DFT results

When adsorbed XeF2 on bare W(110) (coverage 0.88 per nm², reacted: split into Xe (on W) and 2 × F (on W), 2 Xe-F bonds opened) is calculated with r2SCAN+rVV10, the summed Bader charge over the original adsorbate atoms is -1.43 e and the adsorbate-induced work function change is -0.29 eV.
When Si-O bond breaking by H2O, with assistance from NH3, in the water-solvated SiF3-OSiH3 cluster model of SiO2 (3 further explicit waters, etchant at 1 mol/L, associative path) is calculated with PBE0-D3(BJ)/SMD//B3LYP-D4 (remark: this method missed its lab check; the change with temperature is unreliable), the log10(k_Eyring/s⁻¹) per bond at 80 °C with 1 mol/L etchant is 4.0.